## TiMoN2 (space group Pnma)
DFT (r2SCAN) results
net spin moment: 0.00 μB per atom

## tungsten nitride W2N3 (space group Cm, No. 8)
r²SCAN+rVV10 results
net spin moment: 0.00 μB per atom

## Ag2MgGeTe4 (space group I-42m, No. 121)
DFT (r2SCAN) results
net spin moment: 0.00 μB per atom

## AgZn2BO4 (space group Pmn2_1, No. 31)
r²SCAN+rVV10 results
net spin moment: 0.00 μB per atom

## zirconium niobium germanide Zr2NbGe2 (space group P4/mbm, No. 127)
r²SCAN+rVV10 results
net spin moment: 0.00 μB per atom

## rock-salt LaS (space group Fm-3m)
DFT-PBEsol results
net spin moment: 0.00 μB per atom

## calcium nickel vanadium oxide Ca7Ni12VO32 (space group P1, No. 1)
r²SCAN+U results
remark: the magnetic order is undecided
net spin moment: 0.06 μB per atom

## Gd2GaSn (space group Amm2)
DFT (r2SCAN) results
remark: the magnetic order is undecided
net spin moment: 3.82 μB per atom

## Y-Mg-Zn compound Y3MgZn4 (space group P4/mmm, No. 123)
DFT (r2SCAN) results
net spin moment: 0.00 μB per atom

## Ca2NbO4Br (space group Pbcm, No. 57)
DFT (r2SCAN) results
net spin moment: 0.00 μB per atom

## Ca2AlNbO6 (space group P21/c)
r²SCAN+rVV10 results
net spin moment: 0.00 μB per atom

## hafnium germanide Hf5Ge3 (space group P6_3/mcm, No. 193)
DFT (r2SCAN) results
net spin moment: 0.00 μB per atom

## neodymium boride NdB (space group Cmcm, No. 63)
vdW-DF3-opt2 results
remark: 4f moments left out
net spin moment: 0.00 μB per atom

## ordered Cd0.25Zn0.75Ni9O10 (space group P-1, No. 2)
hybrid DFT (HSE06) results
remark: the magnetic order is undecided
net spin moment: 0.10 μB per atom

## zirconium copper germanide Zr2CuGe2 (space group C2/m, No. 12)
DFT (r2SCAN) results
net spin moment: 0.00 μB per atom

## Cu2MnGeSe4 (space group Pmn2_1, No. 31)
DFT (r2SCAN) results
net spin moment: 0.00 μB per atom